First-principles data

We ran harmonic transition-state theory on RPBE//rev-vdW-DF2 on the reaction Ru(cymene)* + O* → Ru(cyclo[C(CH(CH2)(CH3))CHCHC(CH3)CHCH])* + OH* on Ru(10-15) (cymene: p-cymene) and found that its log10(k_f/s⁻¹) at 200 °C, per site at unit coverages is -2.5, its log10(k_f/s⁻¹) at 300 °C, per site at unit coverages is 0.2, its log10(k_f/s⁻¹) at 400 °C, per site at unit coverages is 2.1 and its log10 of the backward rate constant in site⁻¹ s⁻¹ at 300 °C and unit coverages is -0.4.